wurtzite Al0.75Sc0.25N with Ga on 16.7% of the cation sites, (0001) film at 0% biaxial strain, one quasi-random Al28Sc12Ga8N48 cell, uniform polarization reversal through the layered hexagonal structure by DFT-PBEsol (remark: the same calculation in r2SCAN+rVV10 missed its lab check; real films switch at far lower fields) → intrinsic coercive field from the path's steepest slope (forward) 25.7 MV/cm, intrinsic coercive field from the path's steepest slope (backward) 25.4 MV/cm
V_O+2H complex in a-InGaZnO (In:Ga:Zn = 5:1:3), mean over sites by HSE06 (relaxed in HSE06) + transition-state theory with r2SCAN prefactors (remark: a learned potential made the glass; not checked against measurements; a larger cell would probably lower r2SCAN's barrier at most sites) → log10 of the lowest-barrier hop's rate per second (charge 0, from two H on metals to H2, at 100 °C) -1.6, log10 of the lowest-barrier hop's rate per second (charge 0, from two H on metals to H2, at 250 °C) 2.7, log10 of the lowest-barrier hop's rate per second (charge 0, from two H on metals to H2, at 400 °C) 5.1
Mo(NH)F*-to-Mo(HF)N* conversion on Mo/N-terminated beta-Mo2N(001) by RPBE//rev-vdW-DF2 (remark: this method puts whole depositions too far uphill) → reaction energy (each species adsorbed separately) 1.97 eV
TiN(100) (clean surface), reaction [C4H9S]* + TiCl4 → Cl* + [C4H9S]TiCl3* at a full inhibitor layer of butanethiol (bound by BuSH → C4H9S* + ½ H2; 5.6 per nm²), 1.78 nm² cell by rev-vdW-DF2//r2SCAN+rVV10 (remark: not checked against measurements; a higher saddle may lie on the way; from a constrained structure, not a true saddle; the reference layer relaxed to a lower form; the top may be a constrained point on the way into the layer) → transition-state energy (relative to the separated reactants) 2.61 eV
Al2O3/As-terminated In0.5Ga0.5As(001), As atom (bonded to 2 Ga at 2.48 Å and 2 In at 2.63 to 2.70 Å; 3.6 Å from the defect's centre; 4.0 Å into the In0.5Ga0.5As from the interface) at O on As's site with added H (charge 0; 4.4 Å into the In0.5Ga0.5As from the interface) in a stack by HSE06 ΔSCF (remark: atoms' shifts narrowly missed their lab check; one small model of the interface; the alloy is an ordered stand-in) → core-level As 3d binding-energy shift (relative to the same atom without the defect) 0.02 eV
CHCHCHCHCH_ads on copper (111) by optB88-vdW//rev-vdW-DF2 (remark: the same calculation in rev-vdW-DF2 missed its lab check) → formation energy (against CH4(g) and H2(g)) 6.77 eV
amorphous gallium zinc oxide with an atomic Ga:Zn ratio of 1:5, O atom (bonded to 1 Ga and 3 Zn; to 1 Ga and 2 Zn without the defect; 3.23 Å from the defect) at interstitial H (charge -1; as H on metal; nearest metals Zn at 1.6 Å, Zn at 2.7 Å, Zn at 2.8 Å, Zn at 3.0 Å and Zn at 3.2 Å) by LAK on r2SCAN geometries (remark: such values missed their lab check; a learned potential made the glass; usually not the lowest form at this charge; includes a lasting rearrangement of the glass; the sign means little, as η is near 1) → quadrupole coupling C_Q of ¹⁷O -3.75 MHz
the reaction Rh(CH2CHCH2)* → Rh* + CH2CHCH2* on Al/Rh-terminated RhAl(110) by harmonic transition-state theory on r2SCAN+rVV10//rev-vdW-DF2 (remark: the same calculation in rev-vdW-DF2 missed its lab check on barriers; DFT didn't follow the whole path) → log10 of the forward rate constant in s⁻¹ (200 °C) 2.2, log10 of the forward rate constant in s⁻¹ (300 °C) 4.1, log10 of the forward rate constant in s⁻¹ (400 °C) 5.4, log10 of the backward rate constant in s⁻¹ (300 °C, per site at unit coverages) 7.0
α-cristobalite SiO2(101) with 4.9 Si-CH3 per nm², etch step (*O)3Si(CH3) + H2O(g) → (*O)2Si(CH3)(OH) + *OH (H2O breaking the Si-O back bond), 1.63 nm² cell by HSE06-D3(BJ)//r2SCAN+rVV10 with a CCSD(T) cluster correction (remark: r2SCAN+rVV10 missed its lab check on barriers; a lower path may exist) → activation barrier (from the adsorbed state) 1.93 eV, transition-state energy (relative to the separated reactants) 1.62 eV, reverse barrier 0.47 eV, overall barrier (largest rise from any state to a later one) 1.93 eV
reaction chain-C6* → 2 CCC* on Co/Si-terminated CoSi(100), chain-C6: a chain of bare carbon atoms by rev-vdW-DF2 (remark: not checked against measurements) → reaction energy (each species adsorbed separately) 0.22 eV
cubic RuAl (Pm-3m, #221), in tension along [221], other stresses relaxed by DFT (r2SCAN) (remark: run without spin, though a magnetic state lies lower at the highest stress) → volume change (at 1% tensile strain) 0.5 %, volume change (at 2.5% tensile strain) 1.2 %, volume change (at 5% tensile strain) 2.5 %, volume change (at 7.5% tensile strain) 3.7 %, volume change (at 10% tensile strain) 4.9 %, volume change (at 12.5% tensile strain) 6.1 %
the aqueous reaction H2O + Si(OH)3(NHSiF3) → Si(OH)3(NH2) + SiF3(OH), undissociated molecules at 1 mol/L in pure water, no explicit solvent by ωB97M-V/SMD//B3LYP-D4 (remark: checked against only a few measurements) → Gibbs energy of reaction at 25 °C -31.3 kJ/mol, electronic energy of reaction -13.3 kJ/mol
a-InGaZnO (In:Ga:Zn = 3:1:1), In atom (neighbours O at 2.03, 2.16, 2.16, 2.16 and 2.20 Å; nearest metal In at 2.98 Å; 2.66 Å from the defect) at an O vacancy (charge +1; the missing O was bonded to 3 In; nearest metals In at 1.9 Å, In at 2.1 Å, In at 2.7 Å, Zn at 3.2 Å and In at 3.6 Å) by HSE06 on r2SCAN geometries (remark: not checked against measurements; a learned potential made the glass; this method's Ga and In couplings were 30 to 70% too small in two measured radicals; the isotropic part lacks core polarization; this form is never the stable one in HSE06) → isotropic ¹¹⁵In hyperfine coupling -17.0 MHz, principal ¹¹⁵In hyperfine value (smallest in size) -16.3 MHz, principal ¹¹⁵In hyperfine value (middle in size) -16.8 MHz, principal ¹¹⁵In hyperfine value (largest in size) -17.9 MHz
W (Im-3m), free-standing 1.65 nm diameter [111] nanowire, 37 atoms per repeat, 300 K, current along the wire, by projection on atomic spheres by DFT (r2SCAN) → share of the ballistic conductance (on the undercoordinated atoms) 68.0 %
beta-Si3N4, substitutional Er on the Si site, charge -1, no free-carrier scattering, 1e20 defects/cm³, averaged over directions by HSE06 (partly with r2SCAN force constants) + T-matrix and Boltzmann transport (remark: the same calculation in r2SCAN missed its lab check on dopants that give free carriers; the defect's scattering is probably a little low; this method makes the pure crystal's conductivity far too high) → lattice thermal conductivity at 300 K (free paths limited by boundaries to 20 nm) 15.9 W/(m K), lattice thermal conductivity at 300 K (free paths limited by boundaries to 100 nm) 26.2 W/(m K), lattice thermal conductivity at 300 K (free paths limited by boundaries to 1000 nm) 34.8 W/(m K)
bcc W(110)/C40 VSi2(0001) interface, listed from the bottom up, matched at 10:4 surface cells, strained by up to 0.5%, each crystal's close-packed rows turned from the last one's by 4° by RPBE (remark: the same calculation in r2SCAN missed its lab check; an idealized interface) → work of adhesion (between the lower W and the upper VSi2) 4.03 J/m²